PBEsol ΔSCF on r2SCAN+rVV10 geometries gives a C atom (in C2H6N; bonded to 3 H and N; one of 2 alike) of the adsorbed product of the step Zr(NMe2)4 → Zr(NMe2)3* + NMe2* on bare monoclinic HfO2(-111) (coverage 0.76 per nm²) (remark: not checked against measurements; the product may have lower forms) a C 1s core-level shift (CLS) vs. gas-phase Zr(NMe2)4 C bonded to 3 H and N, mean of 8 alike atoms of -0.95 eV.